First-principles data

orthorhombic IrTiO4 [Cmmm, orthorhombic], F at the O position (F_O) (next to 2 Ir and 1 Ti), substituted fraction x = 1/16
functional: r2SCAN+SOC
electronic DOS in a window of about ±0.4 eV centered on the Fermi energy: 0.320 states/eV per atom

monoclinic In4TeSeS2 [Pm, monoclinic], two-dimensional structure, 2-layer stack
functional: rev-vdW-DF2
remark: doubtful
E_vac − E_VBM: 6.04 eV

trigonal ZrTiS2Se2 [P-3m1, trigonal]
functional: DFT-LDA
electronic DOS in a window of about ±0.4 eV centered on the Fermi energy: 0.273 states/eV per atom

tetragonal vanadium difluoride [P42/mnm, tetragonal]
functional: DFT (PBE)
net spin moment: 1.00 μB/atom

trigonal W2S3Te [P3m1, trigonal], As at the S position (As_S) (site 3 of 3), substituted fraction x = 1/12
functional: PBE+D3(BJ)
substitutional energy: 1.75 eV

KHgAs [P63/mmc], In substituting for Hg, 1 in 8
functional: DFT-LDA
remark: doubtful: it includes the strain energy of another functional's geometry
substitutional energy: 0.45 eV

NbSSe, Bi at the Se position (Bi_Se) in a sheet, substituted fraction x = 1/12
functional: MACE-MPA-0 (machine-learned potential)
substitutional energy: 1.26 eV

sulvanite copper niobium sulfide, Pb at the Cu position (Pb_Cu), substituted fraction x = 1/12
functional: DFT (PBEsol)
net spin magnetic moment per cell: 0.995 Bohr magnetons
maximum spin magnetic moment on a single atom: 0.224 Bohr magnetons

ZnSiSe3 [R3c], (11-20) surface, 9.7 Å film
functional: DFT (PBE)
remark: doubtful: the cells may differ in a second way, such as a distortion that only some of them made, so their differences needn't come from the stated change
E_surf: -0.53 J/m²

monoclinic NbTa5S4O4 [Pm, monoclinic]
functional: DFT (PBEsol)
mean atomic volume: 16.3 A^3/atom

cubic MnMg3O4 [Pm-3m, cubic], Cu at the Mn position (Cu_Mn), substituted fraction x = 1/4
functional: DFT (PBEsol)
length of lattice vector a: 4.243 Å
⟨dNN⟩ (dopant site, 6-fold coordination): 2.188 Å
atomic volume change ΔΩ/Ω0: -1.378 %

rhombohedral Cd4MgSe5 [R3m, rhombohedral]
functional: PET-OMat-S (machine-learned potential)
remark: without LO-TO splitting
top zone-centre optical mode: 286 cm-1

cubic GaCr3 [Pm-3n, cubic], Ge at the Ga position (Ge_Ga), substituted fraction x = 1/8
functional: TPSS
remark: doubtful: it includes the strain energy of another functional's geometry
substitutional energy: -0.37 eV

VN [P63/mmc], (11-20) surface, 4.1 Å film
functional: DFT (PBE)
E_surf: 2.80 J/m²

SnGeSTe [Cm], (010) surface, 8.4 Å film
functional: DFT (PBEsol)
E_vac − E_VBM: 4.78 eV

(11-20) trigonal In2AuNi2 surface [P3m1, trigonal], 4.3 Å thin film
functional: DFT (PBEsol)
average nearest-neighbor distance ⟨dNN⟩: 2.532 Å
film thickness (nucleus to nucleus): 2.858 Å
separation of the closest pair of atoms: 2.483 Å